Calculated properties

| Compound | Symmetry | Case | Functional | Remark | Result |
|---|---|---|---|---|---|
| tetragonal AlKSe2 | I-42d | - | rev-vdW-DF2 | - | mean atomic volume 28.5 Å³ per atom |
| rhombohedral SnLa2PbO6 | R3 | - | PBEsol | - | lowest zone-centre optic mode frequency (negative when imaginary) 84.03 1/cm; average ε∞ 5.226; static refractive index n(0) averaged over directions 2.286; birefringence (ne − no) -0.054 |
| tetragonal CdZnAg2Au4 | I4/mmm | - | rev-vdW-DF2 | - | density of states within about 0.4 eV of the Fermi energy 0.289 states/eV per atom |
| monoclinic InAg3Sr2 | Cm | at 2 GPa | vdW-DF2 | - | mean atomic volume 28.1 Å³ per atom |
| Mg2ZnO3 | P-6m2 | +2% biaxial strain in the (0001) plane, other dimensions held | HSE06 | - | computed Eg^dir 4.084 eV |
| orthorhombic Al2NP | Pmn2_1 | - | PBEsol | - | ΔHf -0.77 eV/atom |
| rhombohedral Ni3IrY2 | R-3m | - | PET-OMat-S (machine-learned potential) | - | lowest zone-centre optic mode frequency (negative when imaginary) 99.19 1/cm |
| LaCr2Si2C | P4/mmm | - | HSE06 | without LO-TO splitting | top zone-centre optical mode 501 1/cm |
| Hf2TaNb3N6 | R32 | - | PBEsol | - | density of states within about 0.4 eV of the Fermi energy 0.312 states/eV per atom; arithmetic mean of the Voigt and Reuss shear moduli 192.4 GPa; isotropic Young's modulus in the Voigt–Reuss–Hill (VRH) scheme 480.9 GPa; elastic tensor component C11 592.4 GPa; elastic tensor component C12 198.8 GPa; elastic tensor component C13 166.4 GPa |
| monoclinic Bi3SbO2Te4 | Cm | - | PBEsol | doubtful | static k value 67.9 |
| monoclinic VCdMgO4 | Cm | - | r²SCAN | - | maximum zone-centre phonon frequency ω_max of the modelled cell 736.0 1/cm; largest local spin magnetic moment μ_spin 0.850 Bohr magnetons |
| Mn2PtB2 | Cmmm | - | r²SCAN | - | lowest zone-centre optic mode frequency (negative when imaginary) 144.0 1/cm |